First-principles data

compound & symmetry & system & experiment & method & result \\
\hline
intermetallic HfAu4Zn3 & P4/mmm, no. 123 & - & - & optB86b-vdW & volume 16.8 Å³ per atom \\
V2S (vanadium sulfide) & P4/nmm, no. 129 & - & - & LDA (VWN) & density of states within about 0.2 eV of the Fermi level 0.738 states/eV per atom \\
intermetallic RhPt2Sn2 & P-3m1, no. 164 & constrained to the RhPt2Ga2 lattice & - & r2SCAN+SOC & calculated band gap 0.00 eV \\
V4C3O & Cmmm, no. 65 & - & - & HSE & energy of formation -0.91 eV per atom \\
scheelite NbLuO4 & I4_1/a, no. 88 & -0.5% (001) biaxial strain & - & GGA-PBEsol & volume 11.6 Å³ per atom \\
PbCdSe2 (lead cadmium selenide) & Pmc2_1, no. 26 & - & - & r²SCAN & lowest optical phonon at the zone centre (negative if imaginary) 13.96 cm⁻¹ \\
AlCd2PN4 & Pmn2_1, no. 31 & - & - & GGA-PBEsol & bulk modulus 170 GPa \\
intermetallic CoAl3 & P6_3/mmc, no. 194 & - & CoAl3 (phase not stated): formation enthalpy = -36.4 kcal/mol (298 K) & HSE & energy of formation -0.31 eV per atom \\
CaAu2Se2 & P-3m1 & - & - & OFR2 & energy of formation -0.68 eV per atom \\
intermetallic LaYNi4In2 & P-6m2, no. 187 & - & - & PET-OMat-S (machine-learned potential) & lowest optical phonon at the zone centre (negative if imaginary) 71.85 cm⁻¹ \\
intermetallic IrRhPt10 & I4/mmm, no. 139 & +3% (001) biaxial strain & - & GGA-PBEsol & density of states within about 0.4 eV of the Fermi level 1.488 states/eV per atom; energy relative to the unstrained cell 23.59 meV/atom; mean in-plane stress, positive in tension 7.552 GPa \\
SrAg2PbS4 (strontium silver lead sulfide) & I-42m, no. 121 & [100] axis strained uniaxially by -0.75% & - & r²SCAN & volume 23.7 Å³ per atom \\